{"formula": "ordered ZnS0.5Se0.5", "sg": "P-4m2, #115", "xc": "PBE0", "calculated band gap [eV]": 3.31}